Simulation summary

cluster of 4 Re atoms on graphene, lowest-energy 3D or upright configuration | r2SCAN+rVV10 | shortest Re-Re distance within the cluster: 2.35 Å | shortest distance to a surface C atom: 2.22 Å | net Bader charge on the cluster: 1.43 e | net Hirshfeld spin moment on the cluster: 2.2 μB | adhesion energy against the free cluster frozen in this shape (positive if bound): 3.90 eV